Calculated properties

formula & case & theory & result \\
\hline
antipolar orthorhombic (Pbca) Hf0.5Zr0.5O2 with Sc on 12.5% of the cation sites and compensating vacancies on 3.12% of the O sites & clamped to the polar phase's (111) plane at 0% biaxial strain, in its own lowest orientation, one quasi-random Hf14Zr14Sc4O62 cell & r²SCAN+rVV10 & effective coordination number of O 3.4; mean bond length of O 2.134 Å \\
polar orthorhombic (Pca21) HfO2 with Sc on 3.12% of the cation sites and P on 3.12% of the cation sites & stress-free, one quasi-random Hf30ScPO64 cell & r²SCAN+rVV10 & effective coordination number of O 3.2; mean bond length of O 2.088 Å \\
antipolar orthorhombic (Pbca) HfO2 with Al on 6.25% of the cation sites and Ta on 6.25% of the cation sites & clamped to the polar phase's (001) plane at 0% biaxial strain, in its own lowest orientation, one quasi-random Hf28Al2Ta2O64 cell & r²SCAN+rVV10 & effective coordination number of O 3.4; mean bond length of O 2.118 Å \\
polar orthorhombic (Pca21) Hf0.5Zr0.5O2 with Al on 6.25% of the cation sites and Cl on 3.12% of the anion sites & stress-free, one quasi-random Hf15Zr15Al2O62Cl2 cell & r²SCAN+rVV10 & effective coordination number of O 3.2; mean bond length of O 2.115 Å; effective coordination number of Cl 2.7; mean bond length of Cl 2.395 Å \\
Al/H co-substituted polar orthorhombic Hf0.5Zr0.5O2, Al at 6.25% of the cation sublattice and H at 3.12% of the anion sublattice & stress-free, one quasi-random Hf15Zr15Al2O62H2 cell & r²SCAN+rVV10 & effective coordination number of O 3.3; mean bond length of O 2.113 Å; effective coordination number of H 2.7; mean bond length of H 2.063 Å \\
polar orthorhombic Hf0.5Zr0.5O2 (space group 29) with a cation-site Ti fraction of 12.5% & clamped to the polar phase's (111) plane at -2% biaxial strain, in its own lowest orientation, one quasi-random Hf14Zr14Ti4O64 cell & r²SCAN+rVV10 & effective coordination number of O 3.4; mean bond length of O 2.103 Å \\